| Compound | Space group | Functional | Result |
|---|---|---|---|
| orthorhombic LaAg10Al2 | Fmmm | r2SCAN | compression modulus 94 GPa |
| tetragonal La2ZnBi4(111) slab | P-4m2 | r2SCAN | surface energy γ 0.57 J m⁻² |